Q: What does DFT (r2SCAN) give for RaAlSi5O2N7 [P1]?
A: The N 2p PDOS per atom integrated over occupied states is 4.6 and the DOS-weighted average of E − E_VBM over occupied N 2p states is -3.40 eV.

Task: estimate the DFT (r2SCAN) result for La5Pd2Sn [I4/mcm, #140].
Answer: Sn 5s PDOS per atom integrated over occupied states 1.4, mean energy of the filled tin 5s states measured from the Fermi level -7.18 eV, Sn 5p PDOS per atom integrated over occupied states 3.0 and mean energy of the filled tin 5p states measured from the Fermi level -1.79 eV

Task: estimate the r2SCAN+rVV10 result for Tl2ZnSiTe4 [I-42m, #121].
Answer: Te 5s PDOS per atom integrated over occupied states 1.8, DOS-weighted average of E − E_VBM over occupied Te 5s states -10.73 eV, Te 5p PDOS per atom integrated over occupied states 4.4 and DOS-weighted average of E − E_VBM over occupied Te 5p states -2.18 eV

Q: What does r2SCAN+rVV10 give for C18H15BrNO3P [P-1]?
A: The O 2p PDOS per atom integrated over occupied states is 4.7, the DOS-weighted average of E − E_VBM over occupied O 2p states is -4.76 eV, the N 2p PDOS per atom integrated over occupied states is 4.1, the DOS-weighted average of E − E_VBM over occupied N 2p states is -5.75 eV, the Br 4p PDOS per atom integrated over occupied states is 5.0 and the DOS-weighted average of E − E_VBM over occupied Br 4p states is -2.40 eV.